Computed values

## (010)-oriented Ni3PtCo2 surface (Amm2), 3.9 Å thin film
HSE results
remark: doubtful: it includes the strain energy of another functional's geometry
surface energy σ: 1.74 J/m2

## (010)-oriented NiPt5Ge4 surface (Amm2), 6.9 Å thin film
HISS results
remark: doubtful: it includes the strain energy of another functional's geometry
surface energy σ: 1.26 J/m2

## (001)-oriented ZnCaP surface (C2/m), 18.8 Å thin film
LDA+U results
remark: doubtful: it includes the strain energy of another functional's geometry
surface energy σ: 0.62 J/m2

## (010)-oriented Al3BNP3 surface (Cm), 7.0 Å thin film
r²SCAN+D4 results
surface energy σ: 0.76 J/m2

## (10-11)-oriented Ag4Au surface (R-3m), 9.9 Å thin film
PET-OMAD-S (machine-learned potential) results
surface energy σ: 1.18 J/m2

## LaAg2Al2 (I4/mmm), (100) surface, 4.5 Å film
SOGGA results
remark: doubtful: it includes the strain energy of another functional's geometry
surface energy σ: 1.29 J/m2

## (010)-oriented PtLu2 surface (Pnma), 6.9 Å thin film
r²SCAN+SOC results
remark: doubtful: it includes the strain energy of another functional's geometry
surface energy σ: 1.38 J/m2

## (100)-oriented Zn3HgBeTe5 surface (Imm2), 4.3 Å thin film
r²SCAN results
surface energy σ: 0.23 J/m2

## (110)-oriented GaGe2Sb surface (I-42d), 10.4 Å thin film
PBEsol+D3(BJ) results
remark: doubtful: it includes the strain energy of another functional's geometry
surface energy σ: 0.99 J/m2

## (100)-oriented D023 Ag3Mg surface (I4/mmm), 10.2 Å thin film
EAM (force field) results
surface energy σ: 0.80 J/m2

## CaTaGe (P4/nmm), (101) surface, 14.3 Å film
AM05 results
remark: doubtful: it includes the strain energy of another functional's geometry
surface energy σ: 1.84 J/m2

## (110)-oriented Ni2Hf3Si4 surface (C2/m), 10.7 Å thin film
HSE results
remark: doubtful: it includes the strain energy of another functional's geometry
surface energy σ: 1.98 J/m2